Task: estimate the HSE06 result for trigonal cadmium selenide in P3₁21 (remark: doubtful).
Answer: calculated band gap Eg 0.8 eV
Experimentally, CdSe (phase not stated) has a band gap of 1.73 eV (bulk macrocrystals).

Q: What does HSE06 give for B2PAs in P-4m2 (+1.5% biaxial strain in the (100) plane)?
A: The calculated band gap Eg is 1.7 eV.

Task: estimate the LDA result for monoclinic Bi₂Ge₂O₇ in C2/m.
Answer: calculated band gap Eg 2.0 eV

Task: estimate the DD-RSH-CAM result for Hf2TiS6 in P-3m1 (-1% biaxial strain in the (0001) plane).
Answer: calculated band gap Eg 1.4 eV

Q: What does DSH+SOC give for PbCdSn2Se4 in C2/m?
A: The calculated band gap Eg is 0.5 eV.

Q: What does HSE06 give for Mg4SeTe3 in Pmn21?
A: The calculated band gap Eg is 3.3 eV.

Q: What does HSE06 give for α-silver gallium oxide in R-3m?
A: The calculated band gap Eg is 2.0 eV.
Measurements on AgGaO2 (R-3m) find a band gap of 2.38 eV (α, delafossite).

Q: What does HSE06 give for monoclinic Cu₂Au₂Ag intermetallic in C2/c ((001) in-plane biaxial strain of +1.5%)?
A: The calculated band gap Eg is 0.0 eV.

Q: What does DD-PBE0 give for tetragonal Zn₄OTeS₂ in P-42m?
A: The calculated band gap Eg is 0.9 eV.

Task: estimate the HSE06 result for monoclinic Ge₃SSeTe in Cm.
Answer: calculated band gap Eg 0.7 eV

Q: What does TPSSh give for monoclinic Mg₃Zn₃S₂Se₂Te₂ in C2?
A: The calculated band gap Eg is 2.2 eV.

Q: What does HSE06 give for Mg3Zn2O5 in R-3m (+1.6% biaxial strain in the (0001) plane, other dimensions held)?
A: The calculated band gap Eg is 4.5 eV.

Q: What does HSE06 give for monoclinic Ta₂Li intermetallic in P2₁/m (at 15 GPa)?
A: The calculated band gap Eg is 0.0 eV.

Task: estimate the DD-RSH-CAM result for cubic ordered Ga₀.₇₅Al₀.₂₅N in P-43m ([001] axis strained uniaxially by +1.6%).
Answer: calculated band gap Eg 4.0 eV
Measurements on Ga0.75Al0.25N (alloy) find an optical gap of 4.2 eV (film, nanostructure, 10 K, approximate absorption edge, waveguide layer in GaN quantum dot heterostructure, photoluminescence excitation).

Q: What does HSE06 give for trigonal Ga₃N₂As in P3m1 ((10-10) in-plane biaxial strain of -1%)?
A: The calculated band gap Eg is 0.0 eV.

Q: What does PBEsol+SOC give for HfNbSi2C4 in P3m1 (-1.5% biaxial strain in the (0001) plane)?
A: The calculated band gap Eg is 0.0 eV.

Q: What does HSE06 give for orthorhombic CsHO in Cmc2₁?
A: The calculated band gap Eg is 5.5 eV.

Task: estimate the r2SCAN result for half-Heusler ErPtBi ((001) in-plane biaxial strain of -2%).
Answer: calculated band gap Eg 0.0 eV

Q: What does HSE06 give for monoclinic In₃AlSbAs₃ in Cm?
A: The calculated band gap Eg is 0.5 eV.

Q: What does rVV10 give for tetragonal ordered V₂Te₀.₇₅Se₀.₂₅ in I4mm?
A: The calculated band gap Eg is 0.0 eV.

Task: estimate the HSE12s result for tetragonal TiCoAg intermetallic in I4mm (remark: doubtful).
Answer: calculated band gap Eg 0.6 eV

Task: estimate the HSEsol result for cubic Cd₃In intermetallic in Pm-3m.
Answer: calculated band gap Eg 0.0 eV

Q: What does PBEsol give for monoclinic HfO2 in P21/c (+2% uniaxial strain along [001])?
A: The calculated band gap Eg is 4.0 eV.
Measurements on unstrained HfO2 (monoclinic, P21/c) find a band gap of 5.7 eV.

Q: What does r²SCAN+D3(BJ)-ATM give for cubic LiTiIrSi (lithium titanium iridium silicide) in F-43m?
A: The calculated band gap Eg is 1.2 eV.